First-principles data

crystal; symmetry; system; method; result; measured
Cu2PbO2; C2/c; -2.25% biaxial strain in the (010) plane; r2SCAN meta-GGA; "distance from Pb to its farthest first-shell neighbor 2.461 Å; εzz (z normal to the (010) plane) 3.220 %"; -
ordered In0.75Ga0.25Se; I-42m, no. 121; same cell size and shape as In3GaTe4; HSEsol; calculated minimum direct band gap 0.530 eV; -
ordered Cd0.8Zn0.2Se; I-4m2, no. 119; +1.6% [001] uniaxial strain, lateral dimensions fixed; Stillinger-Weber (force field); "strain-induced change in total energy 1.834 meV per atom; tension-positive uniaxial stress 1.373 GPa"; -
BaCaZr2O6; Pm; -; revTPSS; calculated Eg 3.2 eV; -
S6Sn2Ti; -; two-dimensional crystal, in-plane strain: -1.5%, biaxial; DFT (PBEsol); CBM depth below vacuum 5.8 eV; -
cubic pyrochlore calcium pyrotantalate; -; ε_biax = +1.5% in the (111) plane; DFT (PBEsol); average electron effective mass 0.71 m₀; -
zinc blende Si0.5Ge0.5; -; -; PBE0@PBE; calculated minimum direct band gap 3.179 eV; -
tungsten diselenide; -; two-dimensional crystal; DFT (PBE); calculated minimum direct band gap 1.558 eV; -
zinc blende indium(III) phosphide; -; ε_biax = +0.5% in the (001) plane; GLLB-SC; calculated Eg 1.1 eV; unstrained InP (F-43m): band gap = 1.3 eV (300 K)
Al2Ga3InP6; Cm, no. 8; ε_biax = +2.4% in the (100) plane; PET-OMAD-S (machine-learned potential); V/N 22 A^3/atom; -
AgCo2Cu; P2/m, no. 10; ε_biax = +0.75% in the (001) plane; DFT (PBEsol); net spin moment 0.8 μB per atom; -
1T-hafnium disulphide; P-3m1, no. 164; uniaxial strain ε = -1% along [11-20]; PBE+D3(BJ); avg. transverse strain εT 0.167 %; -